Calculated properties

Crystal  Space group  Case  Functional  E_f [eV atom⁻¹]
CoCs2SiO4  #36  -  r2SCAN+U  -2.26
TlPbSe2  Pmmn  -  r2SCAN+rVV10  -0.49
orthorhombic distrontium germanide  -  -  DFT-HSE06  -0.58
AlGaTm  #189  without spin polarization  DFT-r2SCAN  -0.60
AgCuZnGeTe4  I-4  -  DFT-r2SCAN  -0.23
Fe4VTi5  #123  -  DFT-r2SCAN  -0.17
Mn2Rh  Cmcm  -  DFT-r2SCAN  -0.39
CuPd2Ti2  #63  without spin polarization  DFT-r2SCAN  -0.45